Simulation summary

formula, space group, case, method, remark, result, measured
B2NP, "R3m, #160", "(11-20) surface plane, 13.0 Å thick", PET-OMat-S (machine-learned potential), -, surface energy γ 0.3 J/m², -
Ba3GeO5, "I4/mcm, #140", -, SCAN, doubtful: it includes the strain energy of another functional's geometry, E_f -2.8 eV/atom, -
HfZrTiN3, "P3m1, #156", "(11-20) surface plane, 6.3 Å thick", optB88-vdW, -, workfunction 3.4 eV, -
RuAl2, "I4/mmm, #139", "substitutional Cu impurity at the Ru site, 1 of 9 replaced", GGA-PBEsol, doubtful: it includes the strain energy of another functional's geometry, ΔE_sub 1.8 eV, -
Cd6Se5Te, "R3, #146", "substitutional In impurity at the Cd site (site 3 of 4), 1 of 12 replaced", LDA, -, cell length a 7.511 angstrom; c-axis length 21.11 angstrom; mean dopant–neighbour distance over the 4 closest atoms 2.728 angstrom; relative change in volume per atom 1.268 %, -
Ba2HfZrO6, "P4/mmm, #123", "substitutional N impurity at the O site (next to 2 Hf), 1 of 18 replaced", PBE0@PBE, -, calculated E_LUMO − E_HOMO 2.645 eV; net spin magnetization integrated over the cell 1 μB; highest spin moment of any atom 0.253 μB, -
B2 BeCo, -, -, GGA-PBE, -, total magnetic moment per atom 0.2 μ_B/atom, -
RePtS2Te2, "Imm2, #44", "(110) surface plane, 15.3 Å thick", GGA-PBEsol, -, workfunction 5.0 eV, -
TaRuNiAl, "P4mm, #99", -, SevenNet-0 (machine-learned potential), doubtful: it relaxed to a cell whose proportions differ from the given one's by over 8%, E_f -0.6 eV/atom, -
Ba3SrAl2Nb2O12, I4mm, -, GGA-PBEsol, doubtful, mh* (harmonic average over directions) 1.410 m_0, -
TiTaSi4, "F222, #22", "(110) surface plane, 8.3 Å thick", optB88-vdW, -, DOS within ~0.2 eV of EF 0.538 states/eV per atom, -
NiO8ICl, "R3, #146", "substitutional N impurity at the O site (site 2 of 4), 1 of 24 replaced", HSE, -, calculated largest energy gap near the Fermi level 2.482 eV; calculated E_LUMO − E_HOMO 2.482 eV; net spin magnetization integrated over the cell 7 μB; highest spin moment of any atom 1.725 μB, -
Ba2RuTaO6, "Fm-3m, #225", "substitutional Mo impurity at the Ta site, 1 of 4 replaced", GGA-PBEsol, -, ΔE_sub 2.8 eV, -
ScAg2, -, "(001) film, about 14 Å thick, with Cu for the outermost Ag", GGA-PBEsol, -, DOS within ~0.2 eV of EF 0.776 states/eV per atom, -
t-HfO2, -, "(100) surface plane, 8.9 Å thick", GGA-PBEsol, -, calculated Eg 3.3 eV, "bulk HfO2 (monoclinic, P21/c): band gap = 5.7 eV"
BaSnS2, "P21/c, #14", "(010) surface plane, 6.2 Å thick", GGA-PBE, -, surface energy γ 0.2 J/m², -